DFT results

compound & system & method & remark & log10 k$_{fwd}$ (s⁻¹) at 200 °C & log10 k$_{fwd}$ (s⁻¹) at 300 °C & log10 k$_{fwd}$ (s⁻¹) at 400 °C & log10 of the unblocked reaction probability per gas-surface encounter at 300 °C (no blocking by the layer) \\
\hline
the reaction Ir(acac)(CO)2* → Ir(acac)(CO)* + CO* on Ir(111) precovered with 3.7 NH per nm² & 1.61 nm² cell, acac: acetylacetonate & harmonic transition-state theory on r2SCAN+rVV10//rev-vdW-DF2 & the same calculation in rev-vdW-DF2 missed its lab check on clean surfaces' barriers; the layer has a lower arrangement that the search missed; the search may have missed a lower arrangement of the layer; may be too fast, as any rise to the separated fragments isn't counted & 5.2 & 6.6 & 7.6 & 0.0 \\